DFT results

Task: estimate the RPBE result for oxygen vacancy near the a-SiO2/a-InGaZnO4 interface (model 2) (0.5 Å into the amorphous InGaZnO4 from interface 2, total charge 0, reaction: the O vacancy + H2 → 2 H on its cations) (remark: one path at one site in one model; not checked against measurements).
Answer: energy change from the isolated neutral site and gaseous H2 to the initial state 0.71 eV, E_TS relative to neutral site + H2(g) 2.00 eV and E_FS − E(site⁰) − E(H2, gas) -0.18 eV

Task: estimate the hybrid DFT (HSE06) result for a regular Si-O bond near the interface of HfO2/SiO2 on Si(110) (1.0 Å into the amorphous SiO2 from interface 1, the upper (110) face of Si against SiO2, total charge 0, reaction: among the atoms of Si-O + H2, a step that breaks H-H and forms O-H and Si-H) (remark: one path at one site in one model; may include a change elsewhere in the stack; the reactants have a lower arrangement; not checked against measurements).
Answer: energy change from the isolated neutral site and gaseous H2 to the initial state 0.91 eV

Q: What does RPBE give for regular Al-O bonding site near the all-amorphous interface of Al2O3 on SiO2 (0.1 Å into the amorphous Al2O3 from interface 2, total charge 0, reaction: Al-O + H2 → Al-H + H-O) (remark: one path at one site in one model; the bonds that change differ from those named; not checked against measurements)?
A: The energy change from the isolated neutral site and gaseous H2 to the initial state is 0.87 eV and the E_FS − E(site⁰) − E(H2, gas) is 1.47 eV.

Task: estimate the RPBE result for V_O near the orthorhombic Hf0.5Zr0.5O2(100)/amorphous Al2O3 interface (5.9 Å into the orthorhombic Hf0.5Zr0.5O2 from interface 1, total charge 0, reaction: among the atoms of the O vacancy + H2, a step that breaks Zr-H and Hf-H and forms Hf-H) (remark: one path at one site in one model; the start was held apart, and is no minimum; not checked against measurements).
Answer: energy change from the isolated neutral site and gaseous H2 to the initial state 0.17 eV

Task: estimate the HISS result for an O vacancy near the interface of amorphous HfO2 on amorphous SiO2 (1.3 Å into the amorphous HfO2 from interface 2, total charge 0, reaction: the O vacancy + H2 → 2 H on its cations) (remark: one path at one site in one model; not checked against measurements).
Answer: energy change from the isolated neutral site and gaseous H2 to the initial state 1.50 eV, E_TS relative to neutral site + H2(g) 1.72 eV and E_FS − E(site⁰) − E(H2, gas) -0.87 eV